## WSTe (P-6m2), +2.4% uniaxial strain along [11-20]
MACE-MPA-0+D3(BJ) (machine-learned potential) results
E_strained − E_unstrained: 5.130 meV/atom
longitudinal stress in uniaxial tension (+) or compression (−): 3.196 GPa

## trigonal tellurium (No. 154), ε_[0001] = +1.2%, uniaxial
rev-vdW-DF2 results
E_strained − E_unstrained: 0.678 meV/atom
longitudinal stress in uniaxial tension (+) or compression (−): 0.536 GPa